| compound | system | theory | remark | result |
|---|---|---|---|---|
| CO on unpassivated TiN(100) | molecular adsorbate, areal density 0.86 nm⁻² | r²SCAN+rVV10 | the program warned about an electronic state | energy cost of deforming the surface to its adsorbed geometry 0.18 eV; distortion energy of the adsorbate, E_dist,ads 0.02 eV; interaction energy of the strained adsorbate and surface in the distortion/interaction analysis -1.14 eV; nonlocal correlation contribution to the adsorption energy (dispersion) -0.13 eV; zero-point energy change upon adsorption (ΔZPE) 0.06 eV; highest normal-mode wavenumber of the adsorbate in the harmonic approximation 2012 cm-1 |
| amorphous TiO2 with 4.1×10¹⁴ OH/cm² | reaction [C6H6N]* + Ru(tmm)(CO)3 → [C6H6N]Ru(tmm)(CO)2* + CO (Ru(tmm)(CO)3 = tricarbonyl(trimethylenemethane)ruthenium) at a full inhibitor layer of aniline (bound by aniline + OH* → C6H6N* + H2O; 2.7 per nm²), less one molecule per cell,, 1.46 nm² surface unit cell, gas-phase pressure of 10 Pa | transition-state theory on HSE06-D3(BJ)//r²SCAN+rVV10 | not checked against measurements; from a constrained structure, not a true saddle; one patch of a glass that a learned potential made; with estimated vibrations | lg(r_net / s⁻¹) per site, competing pathways excluded, T = 150 °C -16.4; lg(r_net / s⁻¹) per site, competing pathways excluded, T = 250 °C -13.4; lg(r_net / s⁻¹) per site, competing pathways excluded, T = 350 °C -11.4 |